formula & symmetry & system & method & result \\
\hline
Ga8BiAs7 (gallium bismuth arsenide) & F-43m & Ga 2p photoelectron line, reference: gallium, in space group 64 & r2SCAN & binding energy from the valence band top 1116.88 eV; binding energy shift 0.48 eV; initial state part of the shift -0.03 eV; screening part of the shift 0.52 eV \\
WMo3 intermetallic & Fm-3m & - & r2SCAN & mean on site force constant (W) 251 N/m; mean on site force constant (Mo) 244 N/m \\
K2SmP2S7 & C2 & - & r²SCAN+rVV10 and r²SCAN & electron Frohlich coupling 3.23; electron polaron binding 78 meV; electron polaron mass 2.4 m_e; hole Frohlich coupling 3.47; hole polaron binding 84 meV; hole polaron mass 3.2 m_e \\
YRu2Al2B (yttrium ruthenium aluminum boride) & P4/mmm & - & r2SCAN & phonon energy below which half of the resistivity at 77 K lies 14 meV \\
fibrous red P & P-1 & holes & HSE06 + spin-orbit coupling & highest power factor over relaxation time (300 K) 9.6 ×10¹⁰ W/(m K² s); highest power factor over relaxation time (600 K) 18 ×10¹⁰ W/(m K² s); highest power factor over relaxation time (900 K) 22 ×10¹⁰ W/(m K² s) \\
Mg3CdO4 & Pmmm & holes & r²SCAN + spin-orbit coupling & Seebeck coefficient at 300 K (doping 1e+18 per cm³) 604 μV/K; Seebeck coefficient at 300 K (doping 1e+19 per cm³) 406 μV/K; Seebeck coefficient at 300 K (doping 1e+20 per cm³) 211 μV/K; Seebeck coefficient at 300 K (doping 1e+21 per cm³) 58 μV/K \\
Ba3TeS2 & P-3m1 & - & r²SCAN + spin-orbit coupling & undoped conductivity over relaxation time (900 K) 0.00030 ×10¹⁸ per Ω m s \\
Sr2SnO(PO4)2 & C2/c & 300 K & r2SCAN & lattice thermal conductivity 1.8 W/(m K); isotopically pure lattice thermal conductivity 1.8 W/(m K); lattice thermal conductivity in 100 nm grains 1.6 W/(m K); lattice thermal diffusivity 0.78 mm²/s; isochoric heat capacity 2.26 MJ/(m³ K); heat capacity weighted anharmonic linewidth percent of frequency 3.0 \\
tetragonal zirconium oxysulfide & - & - & r²SCAN + spin-orbit coupling & undoped conductivity over relaxation time (600 K) 5.5e-05 ×10¹⁸ per Ω m s; undoped conductivity over relaxation time (900 K) 0.0044 ×10¹⁸ per Ω m s \\
SrGa4O7 & Pmn21 & - & r2SCAN & largest Pockels coefficient 2.39 pm/V; largest n3r 13.5 pm/V; largest n3r over the permittivity along the field 1.17 pm/V \\
Cd2BeO3 & Cmc21 & - & r2SCAN & switching barrier upper bound 74.5 meV/atom; polar well depth upper bound 74.5 meV/atom; non-polar reference's energy above the crystal 74.5 meV/atom \\
CoSc2TiO6 & R3 & at 600 K & r²SCAN+U & frequency below which heat is carried in 100 nm grains (50%) 96 cm-1; frequency below which heat is carried in 100 nm grains (90%) 230 cm-1 \\
barium metaniobate & C2221 & O 1s photoelectron line, reference: IrO2, in space group 136 & r2SCAN & binding energy from the valence band top 527.59 eV; binding energy shift -2.41 eV; initial state part of the shift -3.60 eV; screening part of the shift 1.19 eV \\
Pb3TiO5 (lead titanium oxide) & P21 & - & r2SCAN & mean on site force constant (Pb) 133 N/m; mean on site force constant (Ti) 536 N/m; mean on site force constant (O) 160 N/m \\
HfCuSi2 & P4/nmm & - & PBEsol + spin-orbit coupling & phonon energy below which half of the resistivity at 77 K lies 15 meV \\
Zn3Ti2O7 (zinc titanium oxide) & Cmc21 & electron transport & r²SCAN + spin-orbit coupling & highest power factor over relaxation time (300 K) 23 ×10¹⁰ W/(m K² s); highest power factor over relaxation time (600 K) 44 ×10¹⁰ W/(m K² s); highest power factor over relaxation time (900 K) 51 ×10¹⁰ W/(m K² s) \\